crystal & system & method & remark & result \\
\hline
polar orthorhombic (Pca21) ZrO₂ with In on 3.12% of the cation sites and Ta on 3.12% of the cation sites & mechanically free, single SQS configuration Zr₃₀InTaO₆₄, uniform polarization flip, spacer layers turn polar and polar layers turn into spacers & PBEsol & not checked against measurements; another path to the same state is lower & ferroelectric switching energy barrier 95.4 meV per formula unit \\
polar orthorhombic (Pca21) HfO₂ with Ti on 6.25% of the cation sites & -1% biaxially strained (001) film, disorder represented by a single Hf₃₀Ti₂O₆₄ SQS, concerted polarization flip, polar and spacer layers exchanging roles & LDA & not checked against measurements & ferroelectric switching energy barrier 80.7 meV per formula unit; relative energy of the reversed state (initial state = 0, dopants not redistributed) 0.0 meV per formula unit; spontaneous polarisation along c, taken as half the switched charge 60.5 μC/cm2 \\